DFT results

r2SCAN meta-GGA run on NiAs-type CuSn(10-11) surface (P63/mmc, hexagonal), Sn-terminated, with Cu beneath finished: E_vac − E_F = 4.4 eV
r2SCAN meta-GGA run on CuB4O7(100) surface (Cmcm, orthorhombic), O-terminated, with B beneath, from the bulk band edges finished: IP = 9.5 eV
r²SCAN+rVV10 run on Ti2VS6 (P-1, triclinic) finished: E_exf = 22.0 meV/Å², exfoliation energy = 72 meV atom⁻¹, exfoliation energy for a more favorable stacking order = 22.2 meV/Å², monolayer ionization energy = 6.05 eV
r²SCAN+rVV10 run on Sr10Bi4O3(103) surface (I4/mmm, tetragonal), terminated by half a layer of Sr, with SrO beneath finished: E_vac − E_F = 2.5 eV